Computed values

a bilayer of α-In2Se3-type In2S3 (fourfold side down) on α-In2Se3-type In2S3 (fourfold side up) in AcBbA AcCbA stacking, sites lettered from the bottom, anions in capitals | r²SCAN+rVV10 (remark: not checked against measurements; a layer's own planes slip at some shifts, so it may keep its form only by symmetry) | energy relative to AcBbA BaAcB stacking 90.32 meV per unit cell | perpendicular distance between facing atomic planes of neighbouring layers 3.796 Å
bilayer of α-In2Se3-type Ga2Se3 (fourfold side down) on α-In2Se3-type Ga2Se3 (fourfold side up) in AcBbA CbBaC stacking, sites lettered from the bottom, anions in capitals | optB86b-vdW (remark: not checked against measurements; sensitive to the choice of valence shells) | energy relative to AcBbA BaAcB stacking -6.19 meV per unit cell | perpendicular distance between facing atomic planes of neighbouring layers 3.173 Å
a bilayer of α-In2Se3-type Ga2S3 (fourfold side down) on α-In2Se3-type Ga2S3 (fourfold side up) in AcBbA CbBaC stacking, sites lettered from the bottom, anions in capitals | LDA (remark: not checked against measurements) | energy relative to AcBbA BaAcB stacking -0.08 meV per unit cell | perpendicular distance between facing atomic planes of neighbouring layers 2.998 Å | rigid-layer shear (C) mode frequency 16.7 cm⁻¹ | rigid-layer LBM frequency 26.9 cm⁻¹